Calculated properties

C$_8$H$_{20}$N$_{14}$Ni [P$\bar{1}$, #2] by r2SCAN+rVV10 -> per-atom electron population of the occupied H(1s) states 0.6, centre of gravity of the occupied H 1s states with respect to the top of the valence band -6.18 eV
VAgGa [P2$_1$/m, #11] by r2SCAN -> per-atom electron population of the occupied Ga(4p) states 2.6, centre of gravity of the occupied Ga 4p states with respect to the Fermi energy -3.20 eV
TlBiCl$_4$ [C2/c, #15] by r2SCAN+rVV10 -> per-atom electron population of the occupied Cl(3p) states 5.4, centre of gravity of the occupied Cl 3p states with respect to the top of the valence band -1.84 eV
Sr$_2$CaSn$_5$ [Cmcm, #63] by r2SCAN -> per-atom electron population of the occupied Sn(5s) states 1.6, centre of gravity of the occupied Sn 5s states with respect to the Fermi energy -7.10 eV, per-atom electron population of the occupied Sn(5p) states 3.1, centre of gravity of the occupied Sn 5p states with respect to the Fermi energy -2.41 eV